Calculated properties

DFT-r2SCAN run on Nb2Ni3Si (#166), neutral Si-on-Ni antisite defect, 24 atoms/cell finished: mean radial shift ⟨Δr⟩ of the defect's first neighbours (negative if inward) = 0.006 Å, largest atomic shift in the host crystal = 0.086 Å